{"compound": "cubic F₆In₂MnZn", "space_group": "Fm3̄m, #225", "system": "cadmium incorporated on the zinc sublattice (Cd(Zn)), substitution level 1/4", "method": "BEEF-vdW", "net spin magnetisation per cell [Bohr magnetons]": 20, "maximum local spin moment [Bohr magnetons]": 4.581}
{"compound": "rhombohedral Hf₃S₈Ti", "space_group": "R3̄m, #166", "system": "niobium incorporated on the hafnium sublattice (Nb(Hf)), substitution level 1/12", "method": "rVV10", "remark": "doubtful", "net spin magnetisation per cell [Bohr magnetons]": 0.350, "maximum local spin moment [Bohr magnetons]": 0.078}
{"compound": "Ca4PrB3O10", "space_group": "Cm", "system": "neutral B vacancy (site 1 of 2), 36-atom cell", "method": "DFT (PBEsol)", "net spin magnetisation per cell [Bohr magnetons]": 3, "maximum local spin moment [Bohr magnetons]": 1.496}
{"compound": "alpha-plumbic oxide", "space_group": "Pbcn, #60", "system": "beryllium incorporated on the lead sublattice (Be(Pb)), substitution level 1/8", "method": "DFT (PBEsol)", "net spin magnetisation per cell [Bohr magnetons]": 2.028, "maximum local spin moment [Bohr magnetons]": 0.652}
{"compound": "tetragonal CuNa₅O₂Te", "space_group": "P4/mmm, #123", "system": "arsenic incorporated on the tellurium sublattice (As(Te)), substitution level 1/4", "method": "r2SCAN meta-GGA", "remark": "doubtful: two programs disagree under PBEsol", "net spin magnetisation per cell [Bohr magnetons]": 1}
{"compound": "Rb2SnAs2", "space_group": "Ibam", "system": "Ga substituting for Sn, 10% Ga", "method": "DFT (PBEsol)", "remark": "doubtful: the moment doesn't fit the electron count, so bands are partly filled on this k-mesh", "net spin magnetisation per cell [Bohr magnetons]": 0.713, "maximum local spin moment [Bohr magnetons]": 0.069}
{"compound": "AlSe", "space_group": "P63mc", "system": "As substituting for Se (site 4 of 4), 1 in 24", "method": "r²SCAN+D3(BJ)", "remark": "doubtful", "net spin magnetisation per cell [Bohr magnetons]": 0.125, "maximum local spin moment [Bohr magnetons]": 0.029}
{"compound": "Y2VO5", "space_group": "C2/c", "system": "Sb substituting for V, 1 in 4", "method": "mTASK", "net spin magnetisation per cell [Bohr magnetons]": 2, "maximum local spin moment [Bohr magnetons]": 1.063}